formula; space group; system; theory; result
Co2ZrSi2; I4/mmm; In substituting for Co, 1 in 10; DFT (PBEsol); density of states within about 0.4 eV of the Fermi energy 0.613 states/eV per atom
OsTlO3; R-3; (10-11) surface, 9.0 Å film; SCAN+rVV10; calculated direct gap E_g,dir 0.388 eV